DFT results

Crystal; Space group; Case; Functional; Remark; Substitution energy E_sub [eV]
Sc2InAl3N6; P-3m1; B substituting for Al (site 2 of 2), 1 in 12; r2SCAN+D3(BJ)-ATM; -; 4.57
wurtzite InN; -; As at the In position, 1 in every 24 substituted; DFT-LDA; -; 1.77
NiPdSr6; P-31c, trigonal; Ag at the Pd position, 1 in every 4 substituted; DFT (PBEsol); -; 0.90
Zn8TiMg3; P3m1, trigonal; Sn at the Mg position (next to 4 Mg and 12 Zn), 1 in every 9 substituted; PET-MAD-S 1.6 (machine-learned potential); -; 0.70
Co2HfSi2; I4/mmm; Na substituting for Hf, 1 in 5; HSE06 hybrid DFT; doubtful: it includes the strain energy of another functional's geometry; 3.00
GaLiSi2O6 clinopyroxene; C2/c, monoclinic; Ge at the Si position, 1 in every 8 substituted; MACE-MPA-0 (machine-learned potential); -; 3.56
In3Y9O2; P-3m1, trigonal; Pb at the In position (site 1 of 2), 1 in every 6 substituted; MS1; doubtful: it includes the strain energy of another functional's geometry; 0.11
Cu3SbS4; Pmn21; Co substituting for Cu (site 1 of 2), 1 in 12; BEEF-vdW; doubtful: it includes the strain energy of another functional's geometry; 0.20
CoRhLa6; R-3, rhombohedral; Ni at the Rh position, 1 in every 4 substituted; BLYP; doubtful: it includes the strain energy of another functional's geometry; 1.36
Ag3SiTe4; I-42m, tetragonal; Al at the Si position, 1 in every 5 substituted; PET-OMAD-S (machine-learned potential); -; -0.56
SnPd6Te2; Cm, monoclinic; Ga at the Sn position, 1 in every 4 substituted; rev-vdW-DF2; doubtful: it includes the strain energy of another functional's geometry; -0.35
L12 Rh3Ta; Pm-3m, cubic; Mg at the Ta position, 1 in every 8 substituted; DFT (PBEsol); -; 1.59
AlB2-type VB2; -; Mo at the vanadium position, 1 in every 8 substituted; MACE-MPA-0 (machine-learned potential); -; 1.33
Al4ScY3; P4/mmm, tetragonal; Zn at the Al position (8-fold site), 1 in every 16 substituted; MACE-MPA-0 (machine-learned potential); -; 0.04
Pt2Ir3La; P6/mmm, hexagonal; Au at the Pt position, 1 in every 12 substituted; DFT (PBEsol); -; 0.54
IrCa4O6; R-3c, rhombohedral; Mo at the Ir position, 1 in every 4 substituted; r2SCAN+rVV10; -; -4.25
CdI2-type HfS2; -; Mn at the Hf position, 1 in every 9 substituted; r2SCAN meta-GGA; doubtful: it includes the strain energy of another functional's geometry; 3.60
SnCu2; P4/nmm, tetragonal; Ge at the Sn position, 1 in every 8 substituted; HSE06 hybrid DFT; doubtful: it includes the strain energy of another functional's geometry; 0.36
FeInB2O6; R-3, rhombohedral; Mg at the In position, 1 in every 7 substituted; r2SCAN meta-GGA; not the ground state; -0.60
Al3Fe4B2; P4/mmm, tetragonal; Zn at the Al position (next to 2 Al, 4 B and 8 Fe), 1 in every 12 substituted; DFT-LDA; doubtful: it includes the strain energy of another functional's geometry; 1.19
Sn6AsTe3S2; C2/m, monoclinic; Bi at the Sn position (site 1 of 2), 1 in every 18 substituted; r2SCAN meta-GGA; doubtful: it includes the strain energy of another functional's geometry; 0.05
luzonite Cu3AsS4; -; Ir at the As position, 1 in every 4 substituted; r2SCAN meta-GGA; -; 0.04
Cu3Mg2Ge; R-3m, rhombohedral; As at the Ge position, 1 in every 4 substituted; r2SCAN meta-GGA; -; 0.06
ThNa2Rb2O4; C2/m, monoclinic; Pb at the Na position, 1 in every 6 substituted; r2SCAN meta-GGA; doubtful; 1.42
AlCo2Si2; P-3m1, trigonal; Au at the Co position, 1 in every 12 substituted; HSE06 hybrid DFT; -; 1.41
TiNi2Si3; I4/mmm; Pd substituting for Ni (5-fold site), 1 in 16; MACE-MPA-0 (machine-learned potential); -; 0.70
Ge2As2Te5; P-3m1, trigonal; Cl at the Ge position, 1 in every 8 substituted; SCAN; doubtful: it includes the strain energy of another functional's geometry; 0.25
Ge3Sb2SeTe5; P1, triclinic; Sn at the Ge position (site 2 of 3), 1 in every 9 substituted; rVV10; -; -0.33
Co2La2Mg; P4/mbm, tetragonal; Al at the Co position, 1 in every 12 substituted; PET-OMat-S (machine-learned potential); doubtful: it relaxed to a cell whose proportions differ from the given one's by over 8%; -0.43
bridgmanite (MgSiO3); -; As at the O position (4-fold site), 1 in every 24 substituted; PBEsol+D3(BJ); doubtful: it includes the strain energy of another functional's geometry; 10.99
Bi2Te3-type In2Te3; R-3m, rhombohedral; Ca at the In position, 1 in every 14 substituted; rVV10; -; -1.88
Sr2SnO4; Cmce; Ga substituting for Sn, 1 in 4; AM05; doubtful: it includes the strain energy of another functional's geometry; 1.64